First-principles data

## zinc-blende ZnSe (F-43m), interstitial B
r2SCAN meta-GGA results
distance from the B atom to its nearest neighbour, Zn (charge +1): 1.93 Å
distance from the B atom to its nearest neighbour, Se (charge 0): 1.86 Å
distance from the B atom to its nearest neighbour, Se (charge -1): 1.93 Å